Simulation summary

DFT (r2SCAN) predicts that Cd3WN4 [I-42m] has an average volume per atom of 15.4 A^3/atom.